Q: What does HISS give for the (10-10) surface of Ti5Ni7 [P-3m1] (4.1 Å film)?
A: The theoretical electronic band gap is 0.00 eV.

Task: estimate the HISS result for the Zr2GaN(11-20) surface [R3m] (8.1 Å film).
Answer: theoretical electronic band gap 0.00 eV

Experiment gives Nb0.875Ti0.125 (alloy, Im-3m) a band gap of 0 eV (a metal, no gap).
Q: What does HSE06 give for TiNb7 [I4/mmm]?
A: The theoretical electronic band gap is 0.00 eV.

Q: What does r²SCAN give for Ca2Ag7AuP4 [Pm]?
A: The theoretical electronic band gap is 0.00 eV.

Experiment gives bulk RuSe2 (Pa-3) a band gap of 0.9 eV.
Task: estimate the HSE06+D3(BJ) result for a sheet of RuSe2 [C2/m] (1 layer).
Answer: theoretical electronic band gap 1.27 eV

Task: estimate the HSE06 result for a (10-10)-oriented slab of Pt3GeBi5 (about 11 Å thick (on the ordered crystal's own axes)).
Answer: theoretical electronic band gap 0.00 eV

Q: What does r²SCAN+rVV10 give for the HCdOF(010) surface [Pmn2_1] (11.0 Å film)?
A: The theoretical electronic band gap is 2.73 eV.

Task: estimate the HSE06 result for a (100)-oriented slab of CsRbCaCl4 (about 8 Å thick, with Sr for the outermost Ca).
Answer: theoretical electronic band gap 5.70 eV